Computed values

α-cristobalite SiO₂(101) surface with 4.9 single silanol groups/nm², reaction O-InMe2* + NH2 → O-InMe(CH2)* + NH3 (hydrogen abstraction by a radical; following O-H* + InMe3 → O-InMe2* + CH4; the grafted In is bonded to one O and one OH of the surface), 1.63 nm² cell; RPBE//r2SCAN+rVV10 (remark: not checked against measurements; depends by tenths of an eV on whether the radical is hydrogen-bonded; depends on whether the radical takes a hydrogen bond); activation energy Ea measured from the adsorbed state 0.15 eV; ETS relative to the separated reactants 0.29 eV; reverse barrier height measured from the adsorbed product state 0.48 eV; overall activation energy (maximum energy increase from any state to any later state, including desorption) 0.29 eV
bare Si(100)-p(2×2), buckled-dimer reconstruction, reaction SiMe3Cl → SiMe3* + Cl* (dissociative adsorption), 1.18 nm² cell; r2SCAN+rVV10 (remark: this method missed its lab check on barriers); Ea from the adsorbed state 0.35 eV; transition state energy with respect to the isolated reactants -0.33 eV; reverse activation barrier Ea(rev) 1.92 eV; overall barrier height, largest energy difference between any state and a later, higher one 0.35 eV